Simulation summary

an ordered PtGe0.5Si0.5(100) slab [Pmma, No. 51] (5.0 Å thick) was studied in PET-OMAD-S (machine-learned potential), where its specific surface energy equals 0.72 J m-2.
The (001) surface of HfSiO4 [P21/c] (10.0 Å film) was studied in HSE06@PBE, where its calculated Eg equals 5.06 eV. Experiment gives bulk HfSiO4 (amorphous) a band gap of 6.0 eV.